Computed values

Within PBEsol ΔSCF on r2SCAN+rVV10 geometries, a C atom (bonded to 2 H, C and S) of intact adsorbed BuSH on clean m-HfO2(-111) (at a coverage of 0.76/nm²) (remark: not checked against measurements) is found to have a core-level C 1s binding-energy shift (relative to C bonded to 2 H, C and S in gaseous BuSH) of -0.59 eV.
A C atom (bonded to 3 H and Al; C-Al 1.98 Å) of intact adsorbed AlHMe2 on uncovered (111) face of iridium (at a coverage of 0.98/nm²) was studied in PBEsol ΔSCF on r2SCAN+rVV10 geometries (remark: not checked against measurements; at best metastable, as a reacted form is lower), where its core-level C 1s binding-energy shift (relative to C bonded to 3 H and Al in gaseous AlHMe2, after adding the adsorbate-free surface's work function) equals -1.05 eV.
Within HSE06 ΔSCF on r2SCAN+rVV10 geometries, a C atom (in C12H33N4Zr; bonded to 3 H and C; C-C 1.51 Å) of reacted Zr(NEtMe)4 (turned into C12H33N4Zr (with H from the slab, on O)) on a-Al2O3 functionalized with OH at 7.2 groups/nm² (at a coverage of 0.45/nm²) (remark: not checked against measurements; one small patch, and a learned potential made the glass; the surface is metastable, as it has a lower form; other products may be lower) is found to have a shift in C 1s core-electron binding energy from that of C bonded to 3 H and C in gas-phase Zr(NEtMe)4 of 0.44 eV.
A C atom (in C8H13Pt; bonded to H and 2 C; C-C 1.37 to 1.45 Å) of reacted Pt(MeCp)Me3 (split into C8H13Pt (on Ge and Si) and CH3 (on Si)) on bare Si0.5Ge0.5(100), with buckled dimers (p(2×2)) (coverage 0.82 per nm²) was studied in HSE06 ΔSCF on r2SCAN+rVV10 geometries (remark: not checked against measurements; one random arrangement of the alloy; other products may be lower; less sure, as electrons probably drifted into a level that the hole pulls down), where its core-level C 1s binding-energy shift (relative to C bonded to H, 2 C and Pt in gaseous Pt(MeCp)Me3, a mean over 2 such atoms) equals -0.96 eV.
Within PBEsol ΔSCF on r2SCAN+rVV10 geometries, a C atom (in a molecule with no bond to the surface; bonded to 3 H and N; one of 6 alike) of intact adsorbed HfCp(NMe2)3 on clean MgO(100) slab (at a coverage of 0.71/nm²) (remark: not checked against measurements) is found to have a shift in C 1s core-electron binding energy (CEBE) from C coordinated to 3 H and one N in an isolated HfCp(NMe2)3 molecule of -0.35 eV.
Within r2SCAN ΔSCF, Ga on Si's site next to interstitial C in 4H-SiC (P63mc) (4H polytype, charge -1, on the Si site with 4 C at 1.88 to 1.89 Å and the C site with 4 Si at 1.88 to 1.90 Å, atom: C with 1 C at 1.35 Å, 2 Si at 1.78 to 1.87 Å and 1 Ga at 2.14 Å, part of the defect) (remark: such values missed their lab check) is found to have a ΔEB(C 1s) relative to the perfect-crystal C site average of -0.58 eV, an initial-state term of ΔEB(C 1s) (reference: mean over C sites in the perfect lattice) of -0.40 eV and a ΔEB(C 1s) due to final-state effects (vs. site-averaged C in the pristine host) of -0.18 eV.
Within r2SCAN ΔSCF on r2SCAN+rVV10 geometries, a C atom (in C5HF6O2, which has no bond to the surface; bonded to 3 F and C; one of 2 alike) of reacted hexafluoroacetylacetone (enol) (split into C5HF6O2 (with no bond to the surface) and H (on N)) on GaN(0001), with NH2 on three in four of the top Ga atoms and NH3 on the rest (coverage 0.95 per nm²) (remark: not checked against measurements; the slab has an unscreened polarization field; other products may be lower) is found to have a core-level C 1s binding-energy shift relative to C bonded to 3 F and C in gaseous Hhfac, a mean over 2 such atoms of -2.90 eV, an initial-state part of the C 1s shift (relative to C bonded to 3 F and C in gaseous Hhfac, a mean over 2 such atoms) of -1.81 eV and a final-state (screening) part of the C 1s shift (relative to C bonded to 3 F and C in gaseous Hhfac, a mean over 2 such atoms) of -1.09 eV.
Within HSE06 ΔSCF on r2SCAN+rVV10 geometries, a C atom (bonded to H, 2 C and O) of intact adsorbed AlMe2(OiPr) on F-terminated Si(100)-(2×1) (one F per dimer atom) (at a coverage of 0.85/nm²) (remark: not checked against measurements; at best metastable, as a reacted form is lower; less sure, as electrons probably drifted into a level that the hole pulls down) is found to have a C 1s BE shift from gas-phase DMAI (reference atom: C bonded to H, O and 2 C) of 1.09 eV.